formula  symmetry  case  theory  remark  energy of substitution [eV]
PtSnS3Se  Cm  As at the Se position (As_{Se}) (next to 3 Sn), 1/6 substitution  r2SCAN+D3(BJ)  -  1.86
AlB2PAs2  Imm2  S at the As position (S_{As}), 1/18 substitution  PBEsol  -  0.72
Co2FeW  P4/mmm  Cu at the Fe position (Cu_{Fe}), 1/8 substitution  HSE06  -  -0.04
AgLaMg  P31m  Cd at the Ag position (Cd_{Ag}) (next to 3 La and 6 Mg), 1/9 substitution  AM05  doubtful: it includes the strain energy of another functional's geometry  -0.01
Sr2Bi2O5  P21/m  Ge substituting for Bi (site 2 of 2), 1 in 8  optB88-vdW  doubtful: it includes the strain energy of another functional's geometry  -0.60
Cu3Co2Hf3  P31m  Rh at the Co position (Rh_{Co}), 1/6 substitution  r2SCAN+rVV10  -  -0.84
B2 CoTi  Pm-3m  Au at the Ti position (Au_{Ti}), 1/16 substitution  PBEsol  -  0.07
Ca3Sr2Ba  P4/mmm  Mg at the Sr position (Mg_{Sr}), 1/8 substitution  rev-vdW-DF2  doubtful: it includes the strain energy of another functional's geometry  0.03